Computed values

rev-vdW-DF2 run on CHCCCHCHO_ads on rhodium (100) finished: d(C_ads–Rh_surf), shortest = 2.06 angstrom, d(O_ads–Rh_surf), shortest = 2.02 angstrom, longest intra-adsorbate C-H bond length = 1.10 angstrom, d_max(C-C) within the adsorbate = 1.44 angstrom, d_C–O of the adsorbed species = 1.33 angstrom